| formula | space group | system | theory | remark | nearest-neighbour Sb–Zn distance, charge state 0 [Å] | off-centre displacement of the Sb atom at charge 0 [Å] | nearest-neighbour Sb–Zn distance, charge state -1 [Å] | off-centre displacement of the Sb atom at charge -1 [Å] |
|---|---|---|---|---|---|---|---|---|
| Zn4SeS3 | P-43m | Sb on S's site, an ordered alloy | DD-RSH-CAM | this charge state isn't settled | 2.54 | 0.07 | 2.51 | 0.01 |